Q: What does r2SCAN+rVV10 give for CuInSe<sub>2</sub> (101) with a ScNbO<sub>4</sub> (010) overlayer?
A: The work of separation is 0.51 J/m², the shortest distance across is 1.96 Å and the interface dipole is -0.48 eV.

Task: estimate the r2SCAN+rVV10 result for GeF<sub>2</sub> (101) with a Ni<sub>3</sub>P (101) overlayer.
Answer: shortest distance across 1.97 Å and interface dipole 0.05 eV

Q: What does r2SCAN+rVV10 give for Pm-3m HfRu(110) on R-3m CaCN2(01-12)?
A: The shortest distance across is 2.28 Å and the interface dipole is 2.22 eV.

Q: What does r2SCAN+rVV10 give for BaSiN<sub>2</sub> (010) with a Sb (0001) overlayer (remark: this method failed a lab check: work of separation)?
A: The work of separation is 0.48 J/m².

Task: estimate the a dielectric-dependent hybrid with spin–orbit coupling result for β-In0.25Ga1.75O3/β-Al0.75In0.5Ga0.75O3 on β-Ga2O3(−201).
Answer: electron barrier from the first layer into the second 0.247 eV, calculated first layer's gap 4.871 eV and calculated second layer's gap 4.969 eV

Task: estimate the r2SCAN+rVV10 result for CoGe<sub>2</sub> (111) with a ZrSi (010) overlayer.
Answer: work of separation 2.82 J/m², shortest distance across 2.33 Å and contact potential -0.12 eV

Q: What does HSE06 give for substitutional Se on the Si site at the C49-TiSi<sub>2</sub>(010)/Si(001) interface (1.69×10¹⁴ per cm²) (remark: the contact is strongly strained; a lone dopant may differ; an idealized interface; the same calculation in r2SCAN failed its lab check)?
A: The energy relative to the main interface site (in place of Si, in the interior of Si) is 2.99 eV, the energy relative to the main interface site (in place of Si, in the third atomic layer of Si) is 1.83 eV, the energy relative to the main interface site (in place of Si, in the first atomic layer of C49-TiSi2) is 0.00 eV and the energy relative to the main interface site (in place of Si, in the interior of C49-TiSi2) is 2.77 eV.

Q: What does r2SCAN+rVV10 give for two-layer HfSe<sub>3</sub> (remark: this method failed a lab check: work of separation)?
A: The work of separation is 0.331 J/m².